Calculated properties

At the rev-vdW-DF2 level, N [Immm] shows an electron band mass of 1.94 m0.
At the WC+SOC level, Mg2Cd2Se3Te [C2] shows a computed direct band gap of 1.130 eV.
According to DFT (r2SCAN), Fe4PtPd3 [P4/mmm] has a V/N of 13.7 A^3/atom.
At the PET-MAD-S 1.6 (machine-learned potential) level, tetragonal Ag4 Al3 Ca2 Mg1 [P-4m2, no. 115] (keeping the Ca₂MgAg₄Ga₃ lattice) shows a single-crystal elastic constant C44 of 32.26 GPa and a Poisson's ratio (Hill) of 0.387.
According to rMS-RPBEl, GaSnBi2 [Fm-3m] (remark: doubtful) has a ⟨v_F⟩ of 10.08 10⁵ m/s.
According to DFT (r2SCAN), Pb4S3 [R-3m] has an incompressibility of 46 GPa.
According to vdW-DF3-opt1, rhombohedral In3 Rh4 Sc1 [R-3m, no. 166] has a V/N of 16.2 A^3/atom.
At the DFT (PBEsol) level, NaCl [R3m] (-1.5% biaxial strain in the (11-20) plane) shows an electron band mass of 0.47 m0.
According to DFT (PBEsol), triclinic ordered Sr₂AsCl₀.₅Br₀.₅ [P-1, no. 2] (ordered variant in P-1) (remark: doubtful: it relaxed to a cell whose proportions differ from the given one's by over 8%) has a V/N of 31.2 A^3/atom.
At the r2SCAN+rVV10 level, Hf2TiPtSe8 [P2/m] (at 2 GPa) shows a length of lattice vector a of 6.220 angstrom, a unit cell dimension b of 3.669 angstrom, a cell parameter along the c axis of 11.80 angstrom, a ρ of 7.597 g/cm³, an average nearest-neighbor distance ⟨d_NN⟩ of 2.566 angstrom and an average of the 6 shortest interatomic distances from the Hf site of 2.641 angstrom.
According to r2SCAN0, Cu6V2S4TeSe3 [Cm] (+1% biaxial strain in the (001) plane) has a computed electronic band gap of 2.44 eV.
At the DFT-LDA level, trigonal ordered In₀.₇₅Al₀.₂₅P₀.₇₅As₀.₂₅ [P3m1, no. 156] shows a computed electronic band gap of 0.64 eV.
At the DFT (r2SCAN) level, MnCuPt6 [I4/mmm] shows a computed electronic band gap of 0.00 eV.
According to r2SCAN-L, rhombohedral Al2 B2 Ga1 Sb5 [R3m, no. 160] has a V/N of 24.7 A^3/atom.
At the hybrid DFT (HSE06) level, BiTl2FeO6 [P1] (spins up-up-down) shows a computed electronic band gap of 1.69 eV.
At the v2-sregTM level, tetragonal Ir3 Mn1 [I4/mmm, no. 139] (up-up-down spin configuration) shows a N(E) within ~0.4 eV of E_F of 0.865 states/eV per atom, an electron spin polarization in an energy window around E_F of 5.69 % and a maximum local spin moment of 2.897 μB.
At the DFT (r2SCAN) level, MnCo2PtNi4 [P4/mmm] shows a transverse acoustic velocity v_T in polycrystalline form of 2.619 km s⁻¹ and a θ_D from elastic constants of 385.7 K.
At the DFT (PBEsol) level, monoclinic In4 S1 Sb1 Te3 [Cm, no. 8] shows a ΔH_f of -0.24 eV atom⁻¹.
According to PBEsol+SOC, trigonal C1 Lu2 N2 O2 [P-3m1, no. 164] (remark: doubtful) has a directionally averaged hole effective mass (harmonic mean) of 4.725 m0.
According to MACE-MPA-0 (machine-learned potential), hexagonal Mg7 Sn1 [P-6m2, no. 187] has a V/N of 23.0 A^3/atom.
At the MACE-MPA-0 (machine-learned potential) level, trigonal Al3 Ca3 Ge2 Nb1 O14 [P321, no. 150] (remark: without LO-TO splitting) shows a highest Γ-point phonon frequency of 811 cm-1.
At the PET-OMat-S (machine-learned potential) level, tetragonal Ba3 In2 O6 [I4/mmm, no. 139] (under biaxial strain of -1.6% in the (001) plane) shows a strain energy per atom of 5.673 meV per atom and an average of the two in-plane principal stresses (tension taken as positive) of -3.220 GPa.
According to PET-OMat-S (machine-learned potential), monoclinic ordered Ti₂IrSi₁.₅Ge₀.₅ [Cm, no. 8] has a V/N of 15.0 A^3/atom.
According to GW (G₀W₀@r2SCAN), rhombohedral Ag7 F31 Zr6 [R-3, no. 148] (uniaxially strained by +0.5% along [11-20]) has a computed electronic band gap of 5.83 eV.